{"compound": "wurtzite BeO", "space_group": "#186", "system": "uniaxial strain ∥ [11-20]: +3%", "method": "Tersoff (force field)", "strain energy per atom [meV per atom]": 8.954, "uniaxial stress (tension positive) [GPa]": 12.88}
{"compound": "AgAlSSe", "space_group": "R3m", "system": "+3% biaxial strain in the (0001) plane", "method": "PBEsol", "strain energy per atom [meV per atom]": 13.39, "mean in-plane stress (negative in compression) [GPa]": 3.231}
{"compound": "rocksalt InN", "space_group": "#225", "system": "uniaxial strain ∥ [001]: +1.6%", "method": "rSCAN", "strain energy per atom [meV per atom]": 0.899, "uniaxial stress (tension positive) [GPa]": 2.663}
{"compound": "NaLiMn2S4", "space_group": "#6", "system": "-4.5% equibiaxial strain in (001), other strain components zero", "method": "MACE-MPA-0 (machine-learned potential)", "strain energy per atom [meV per atom]": 19.89, "mean in-plane stress (negative in compression) [GPa]": -2.555}